[hybrid DFT (HSE06)] Al2ZnAu2La(11-20) surface in P-3m1, 4.4 Å film (remark: doubtful: it includes the strain energy of another functional's geometry): surface energy γ = 1.07 J/m^2
[DFT (r2SCAN)] Hf5C4N(110) surface in C2/m, 12.3 Å film: surface energy γ = 3.75 J/m^2
[r2SCAN+D3(BJ)] AlAu2Sc(110) surface in Fm-3m, 4.6 Å film: surface energy γ = 1.45 J/m^2
[hybrid DFT (HSE06)] Cs2KInCl6 in Fm-3m, (110) surface, 11.5 Å film: surface energy γ = 0.17 J/m^2
[DFT (r2SCAN)] Au2BaSiSe4(001) surface in I222, 8.2 Å film: surface energy γ = 0.28 J/m^2
[DFT-LDA] Zn2HgMgS4(11-20) surface in R3m, 3.9 Å film (remark: doubtful: it includes the strain energy of another functional's geometry): surface energy γ = 0.50 J/m^2
[DFT (r2SCAN)] PtMo2Nb(110) surface in Ama2, 4.1 Å film: surface energy γ = 2.68 J/m^2
[DFT (PBEsol)] AuIrSr4(101) surface in P4/mmm, 12.7 Å film: surface energy γ = 0.47 J/m^2
[PET-MAD-S 1.6 (machine-learned potential)] In2PAs in P-6m2, (11-20) surface, 5.8 Å film: surface energy γ = 0.51 J/m^2
[GAM] YScCTe in P63mc, (11-20) surface, 3.7 Å film (remark: doubtful: it includes the strain energy of another functional's geometry): surface energy γ = 0.46 J/m^2
[EAM (force field)] Ni2CoMo(100) surface in I4/mmm, 7.0 Å film: surface energy γ = 1.90 J/m^2
[SevenNet-l3i5 (machine-learned potential)] Cd2OSe(100) surface in Pnma, 9.0 Å film: surface energy γ = 0.32 J/m^2
[r2SCAN+SOC] Cu4Pt3(100) surface in I4/mmm, 4.1 Å film (remark: doubtful: it includes the strain energy of another functional's geometry): surface energy γ = 2.00 J/m^2
[PET-MAD-S 1.6 (machine-learned potential)] SrLaAu3 in Cmcm, (001) surface, 6.9 Å film: surface energy γ = 0.90 J/m^2
[PET-OMat-S (machine-learned potential)] TiNbNi in Ima2, (010) surface, 9.1 Å film: surface energy γ = 2.09 J/m^2
[r2SCAN+rVV10] ScLuO2(11-20) surface in R-3m, 6.9 Å film: surface energy γ = 1.33 J/m^2
[r2SCAN+rVV10] CaRhIrSn2 in P4/nmm, (100) surface, 8.8 Å film (remark: doubtful: it includes the strain energy of another functional's geometry): surface energy γ = 1.27 J/m^2
[r2SCAN+SOC] Mo9W(110) surface in P4/mmm, 6.6 Å film (remark: doubtful: it includes the strain energy of another functional's geometry): surface energy γ = 3.15 J/m^2
[DFT (PBEsol)] ReTl2Cl2Br4(110) surface in C2/m, 17.2 Å film (remark: not the ground state): surface energy γ = 0.05 J/m^2
[DFT (r2SCAN)] GaCrAg2F8(010) surface in Cmmm, 7.6 Å film: surface energy γ = 0.13 J/m^2
[HISS] Cu3Si2(10-11) surface in R-3m, 9.3 Å film (remark: doubtful: it includes the strain energy of another functional's geometry): surface energy γ = 1.15 J/m^2
[PET-OMat-S (machine-learned potential)] Au2Ag8In in C2/m, (001) surface, 18.7 Å film: surface energy γ = 0.95 J/m^2
[PET-MAD-S 1.6 (machine-learned potential)] AuRh2Y4(10-11) surface in R-3m, 4.1 Å film: surface energy γ = 1.09 J/m^2
[DFT (r2SCAN)] TiMo6 in Fmmm, (100) surface, 7.8 Å film: surface energy γ = 3.28 J/m^2
[HSE12] Pd7YSi2(100) surface in I4/mmm, 8.0 Å film (remark: doubtful: it includes the strain energy of another functional's geometry): surface energy γ = 1.47 J/m^2
[r2SCAN+D4] Zn3CdTe4(010) surface in Cm, 10.9 Å film (remark: doubtful: it includes the strain energy of another functional's geometry): surface energy γ = 0.37 J/m^2
[DFT (r2SCAN)] CaSb(10-10) surface in P63/mmc, 8.2 Å film (remark: doubtful: the cells may differ in a second way, such as a distortion that only some of them made, so their differences needn't come from the stated change): surface energy γ = 0.49 J/m^2
[hybrid DFT (HSE06)] GaAgSr2(010) surface in Amm2, 6.8 Å film (remark: doubtful: it includes the strain energy of another functional's geometry): surface energy γ = 0.58 J/m^2
[DFT (PBEsol)] AuZr(101) surface in P4/mmm, 9.8 Å film: surface energy γ = 1.60 J/m^2
[HSE12s] La3Pt2Ge4 in C2/m, (010) surface, 8.7 Å film (remark: doubtful: it includes the strain energy of another functional's geometry): surface energy γ = 1.24 J/m^2
[DFT-LDA] Ga3Pd2Y3Ge(10-10) surface in P-62m, 12.7 Å film (remark: doubtful: it includes the strain energy of another functional's geometry): surface energy γ = 1.64 J/m^2
[TM] AuRh2Y2(100) surface in P4/mbm, 3.6 Å film (remark: doubtful: it includes the strain energy of another functional's geometry): surface energy γ = 1.64 J/m^2